According to LAK ΔSCF on r2SCAN geometries, an O atom (of a hydroxyl; neighbours In at 2.23 Å (which has 5 O), In at 2.28 Å (6 O), In at 2.52 Å (6 O); H at 0.974 Å; 0.97 Å from the defect) at interstitial H (charge +1; as a hydroxyl; nearest metals In at 2.4 Å, In at 2.6 Å, Ga at 2.9 Å, In at 3.0 Å and Ga at 3.1 Å) in InGaZnO₄ in the amorphous phase (remark: a learned potential made the glass; without the cell's charged background, about 0.2 eV higher per unit of positive charge) has an O 1s chemical shift in binding energy, referenced to the average of all O sites in the defect-free film of 1.61 eV.